DFT results

1. SrCaCo4C4 (I422): r2SCAN+rVV10 density of states within about 0.2 eV of the Fermi energy 0.521 states/eV per atom
2. Ir2NiSn (P4/mmm): DFT (LDA) density of states within about 0.2 eV of the Fermi energy 0.844 states/eV per atom, Fermi-surface average of v_F 3.341 10⁵ m/s, modulus of rigidity (Hill average) 112.8 GPa, polycrystalline Young's modulus (Hill) 296.9 GPa, c11 403.6 GPa, c12 184.4 GPa
3. CdI2-type ZrTe2: MN15-L density of states within about 0.2 eV of the Fermi energy 0.256 states/eV per atom, Fermi-surface average of v_F 4.143 10⁵ m/s
4. In2Al3N4Sb (Imm2): optB88-vdW density of states within about 0.2 eV of the Fermi energy 0.194 states/eV per atom
5. V7Ru (I4/mmm), ε_[001] = -3%, uniaxial: SOGGA11 density of states within about 0.2 eV of the Fermi energy 1.198 states/eV per atom, E(ε) − E(0) 8.238 meV per atom, uniaxial stress σ (positive in tension) -6.128 GPa
6. Y2CoWO6 (R-3), spin-unpolarized: DFT (LDA) density of states within about 0.2 eV of the Fermi energy 0.735 states/eV per atom
7. MnFe4 (C2/m), under biaxial strain of +3.6% in the (001) plane, other dimensions fixed: DFT (r2SCAN) density of states within about 0.2 eV of the Fermi energy 0.754 states/eV per atom, spin polarization near the Fermi level -57.03 %, largest atomic spin magnetic moment 3.347 Bohr magnetons
8. V3Nb3Ge2Si (P-62m), at 5 GPa: DFT (PBEsol) density of states within about 0.2 eV of the Fermi energy 1.007 states/eV per atom, spin polarization near the Fermi level -20.96 %, largest atomic spin magnetic moment 0.560 Bohr magnetons
9. Y4PdAu2Zn (R-3m), -1% uniaxial strain along [11-20]: hybrid DFT (HSE06) density of states within about 0.2 eV of the Fermi energy 0.443 states/eV per atom
10. CdIn8 (I4/mmm), at 2 GPa: DFT (r2SCAN) density of states within about 0.2 eV of the Fermi energy 0.391 states/eV per atom
11. CrPt5 (P4/mmm), (001) biaxial strain, ε = +1%: vdW-DF2 density of states within about 0.2 eV of the Fermi energy 1.606 states/eV per atom, spin polarization near the Fermi level 19.86 %
12. Cu3InSn3Bi (Pmm2), at 1.5 GPa: DFT (PBEsol) (remark: doubtful: the k-mesh, or the interpolation on it, may be too coarse) density of states within about 0.2 eV of the Fermi energy 0.357 states/eV per atom
13. Sr2CoAuIn4 (Amm2): DFT (r2SCAN) density of states within about 0.2 eV of the Fermi energy 0.589 states/eV per atom
14. Fe3Pt2Co5 (P4/mmm): LDA+SOC (remark: doubtful) density of states within about 0.2 eV of the Fermi energy 0.983 states/eV per atom
15. CsKMgPb (Ama2): PBEsol+D3 density of states within about 0.2 eV of the Fermi energy 0.392 states/eV per atom
16. In5AgCu (I4mm): HISS density of states within about 0.2 eV of the Fermi energy 0.355 states/eV per atom